According to r2SCAN meta-GGA, Te-site As (As_Te) (next to 6 Pb) in SnPbSeTe in R-3m (1 of 8 replaced) has a calculated largest energy gap near the Fermi level of 0.209 eV and a calculated gap between the highest occupied and lowest unoccupied levels of 0.000 eV.
According to r²SCAN+D3(BJ)-ATM, Br substituting for O (site 5 of 5) in BaTiO3 in C2221 (1 in 18) has an energy of substitution of 4.39 eV.
According to SevenNet-0 (machine-learned potential), NiPd2Te6 in P-31m has an atomic volume of 25.1 Å³ per atom.
At the mBEEF level, a neutral Se-on-S antisite defect (Se_S) (site 5 of 6) in ordered Hg0.25Zn0.75S0.75Se0.25 in R3m (relative to the pure elements, supercell of 48 atoms) (remark: doubtful: it includes the strain energy of another functional's geometry) shows a formation enthalpy of 0.28 eV.
According to SevenNet-0 (machine-learned potential), a (010)-oriented surface of Mo3V2Ta3 in Immm (d_slab = 9.0 Å) has a surface energy γ of 2.54 J/m2.
At the GGA-PBEsol level, a neutral Ta vacancy defect (Vac_Ta) in TaTiB3 in Cmcm (relative to the pure elements, supercell of 50 atoms) shows a formation enthalpy of 5.04 eV.
At the AM05 level, ordered InP0.8As0.2 in I-4 shows an average electron effective mass of 0.04 mₑ.
At the r²SCAN+SOC level, Zn2Au2Pt3Pd in I4mm shows a DOS within ~0.4 eV of EF of 0.392 states/eV per atom.
At the r²SCANh level, Sc2AgLiSe4 in I-4 shows an atomic volume of 26.9 Å³ per atom.
According to GGA-PBEsol, a (010)-oriented surface of CdBeSe2 in Pmc21 (d_slab = 13.9 Å) has an ionization potential of 5.47 eV.
At the AM05 level, a neutral Au vacancy defect (Vac_Au) in InAg2AuSc4 in R-3m (relative to the pure elements, supercell of 32 atoms) (remark: doubtful: it includes the strain energy of another functional's geometry) shows a formation enthalpy of 2.85 eV.
According to MS1, Rb2TeAt6 in I4/m has a directionally averaged hole effective mass (harmonic mean) of 0.776 mₑ.
At the GGA-PBEsol level, a (010)-oriented surface of ordered Sn0.25Ge0.75 in Imm2 (6.8 Å slab, dangling bonds saturated with H) shows a DOS within ~0.2 eV of EF of 0.030 states/eV per atom.
At the GGA-PBEsol level, Si-site Cu (Cu_Si) (site 5 of 8) in 24R-SiC (doped with 3.12% copper) shows a maximum spin magnetic moment on a single atom of 0.204 Bohr magnetons.
According to r²SCAN+D3(BJ), S-site Br (Br_S) in AsS in C2/m (1 of 24 replaced) has a DOS within ~0.4 eV of EF of 0.152 states/eV per atom.
At the HSE06 hybrid DFT level, S-site P (P_S) in TiS in P-6m2 (1 of 27 replaced) shows a DOS within ~0.4 eV of EF of 0.156 states/eV per atom.